{"formula": "hexagonal Rb2Te", "sg": "P63/mmc", "xc": "r²SCAN", "magnetic moment [μB/atom]": 0.00}
{"formula": "rhombohedral Ni2NaS3", "sg": "R-3m", "xc": "r²SCAN", "electronic permittivity": 11.53, "lowest optical vibration at Γ [cm⁻¹]": 55, "highest vibration at Γ, with the longitudinal shift [cm⁻¹]": 388}
{"formula": "tetragonal BiPbLiF8", "sg": "I-4", "xc": "r²SCAN", "volume [Å³/atom]": 13.4}
{"formula": "hexagonal WLiKO4", "sg": "P63", "xc": "r²SCAN", "volume [Å³/atom]": 17.5}
{"formula": "CdSO4", "sg": "Cmcm", "xc": "r²SCAN", "electronic permittivity": 2.81}
{"formula": "rhombohedral Rh4Si3P", "sg": "R3", "xc": "r²SCAN", "volume [Å³/atom]": 12.9}
{"formula": "Cd(OH)2", "sg": "Fdd2", "xc": "the Bethe-Salpeter equation (on r²SCAN's bands)", "binding energy of the lowest singlet exciton by the Bethe-Salpeter equation [eV]": 0.581, "height of the first bright exciton above the lowest singlet [meV]": 0.000, "total oscillator strength of the first bright exciton [per nm³]": 0.31, "best-polarised oscillator strength of the first bright exciton [per nm³]": 0.9, "height of the lowest singlet exciton above the lowest triplet [meV]": 100.1}
{"formula": "MgIrAs", "sg": "Pnma", "xc": "r²SCAN+rVV10", "magnetic moment [μB/atom]": 0.00}
{"formula": "NdNi4B", "sg": "P6/mmm", "xc": "r²SCAN", "density [g/cm³]": 8.57, "energy above competing phases [meV/atom]": -16, "states at Fermi level [per eV per atom]": 0.38}
{"formula": "CaRh2Be2", "sg": "I4/mmm", "xc": "r²SCAN", "formation energy [eV/atom]": -0.38}
{"formula": "monoclinic SnZrS4", "sg": "P2/m", "xc": "r²SCAN+rVV10", "volume [Å³/atom]": 23.1}
{"formula": "monoclinic SnZr2O5", "sg": "P21/c", "xc": "r²SCAN", "magnetic moment [μB/atom]": 0.00}
{"formula": "MoZn7", "sg": "Fm-3m", "xc": "GGA-PBEsol", "mean linear thermal expansion at 300 K in the full quasi-harmonic approximation by PBEsol [10⁻⁶/K]": 16.9, "share of the other modes' expansion at 300 K that stiffening modes cancel, by PBEsol [%]": 0.0, "mismatch with 21 × 10⁻⁶/K of the mean linear thermal expansion at 300 K by PBEsol [10⁻⁶/K]": 5.6}
{"formula": "Li2AgPb", "sg": "Fm-3m", "xc": "r²SCAN", "magnetic moment [μB/atom]": 0.00}
{"formula": "rhombohedral Zr2PTe2", "sg": "R-3m", "xc": "r²SCAN, for the best-conducting or the mean polarisation", "remark": "above a zero of ε1 at 1.35 eV that is too damped to count", "energy of the lowest plasmon for the best-conducting or the mean polarisation [eV]": 7.65}
{"formula": "rhombohedral Zr3O", "sg": "R-3c", "xc": "r²SCAN", "magnetic moment [μB/atom]": 0.00}
{"formula": "rhombohedral SnC2SbH7", "sg": "R3m", "xc": "r²SCAN+rVV10", "density [g/cm³]": 2.85, "energy above competing phases [meV/atom]": 74, "cohesive energy [eV/atom]": 3.59}
{"formula": "CsIrH3", "sg": "P63/mmc", "xc": "r²SCAN", "magnetic moment [μB/atom]": 0.00}
{"formula": "rhombohedral TlNaTe2", "sg": "R-3m", "xc": "r²SCAN+rVV10", "formation energy [eV/atom]": -0.43}
{"formula": "Rb2MgSnCl6", "sg": "P21", "xc": "HSE06", "calculated band gap [eV]": 3.12}
{"formula": "tetragonal AcTeSe", "sg": "P4/nmm", "xc": "r²SCAN+rVV10", "width of the clear window above the lowest plasmon [eV]": 0.48, "width of the hyperbolic range of photon energy [eV]": 1.89, "chroma C*": 43, "lightness L*": 65, "redness a*": 28, "yellowness b*": 33}
{"formula": "trigonal Sc2N", "sg": "P-3m1", "xc": "r²SCAN", "formation energy [eV/atom]": -1.42}
{"formula": "rhombohedral AlPtCaNa", "sg": "R3m", "xc": "r²SCAN", "formation energy [eV/atom]": -0.56}
{"formula": "K2LaNb5O15", "sg": "P4/mbm", "xc": "r²SCAN", "electronic permittivity": 5.41, "lowest optical vibration [cm⁻¹]": -211, "highest vibration at Γ, with the longitudinal shift [cm⁻¹]": 926, "largest principal refractive index": 2.36, "largest principal Born charge of Nb [e]": 10.28}